CoPtCrO6 (space group C2/c, monoclinic) by r²SCAN+U -> net magnetic moment μ 0.33 μB/atom
Fe6GeSi (space group P4/mmm, tetragonal) by r2SCAN -> resistivity–mean free path product along the worst axis 8.85 ×10⁻¹⁶ Ω m², spin polarization of the current 64 %
Tutton salt (NH4)2Ni(SO4)2·6H2O by r²SCAN+U+rVV10 shifted to the HSE06 gap -> long-wavelength limit of the optical refractive index n_∞ 1.53, ε_∞ 2.33, refractive index at 589 nm 1.53, optical birefringence (λ → ∞) 0.015, birefringence Δn at 589 nm 0.016, Abbe's number 81 [experiment: refractive index 1.5007 (monoclinic, at 589 nm), size of the birefringence 0.0132 (monoclinic Tutton's salt, single crystal, at 589 nm)]
C10H24CoN2O16S2 (space group P-1) by r²SCAN+U+rVV10 -> EFG tensor eigenvalue V_zz for N 2.97 ×10²¹ V/m², asymmetry parameter of the electric field gradient at N 0.60, size of the N NMR quadrupolar coupling C_Q 1.47 MHz, highest N NQR frequency 1.32 MHz, EFG tensor eigenvalue V_zz for Co 8.60 ×10²¹ V/m², asymmetry parameter of the electric field gradient at Co 1
La3Al4Si6 (space group P-3m1) by r2SCAN -> bare conduction-electron plasma energy E_p 3.70 eV, lowest bare plasma energy over all polarisations 1.05 eV, energy of the lowest plasmon mode 14.39 eV, percentage of solar radiation absorbed by an opaque slab 49 %, daylight transmission at 10 nm thickness 27 %, spectral extent of optical hyperbolicity 0.05 eV
CrBr2 (space group C2/m, monoclinic) by HSE06 -> computed band-gap energy 3.17 eV
NbVNiPt (space group Pmmm, orthorhombic) by r2SCAN -> interband imaginary permittivity ε″ at 3 eV 20, interband imaginary permittivity ε″ at 5 eV 9.3
pyrochlore Sm2Ti2O7 by r2SCAN -> elastic constant C11 346 GPa, elastic constant C12 131 GPa, elastic constant C44 107 GPa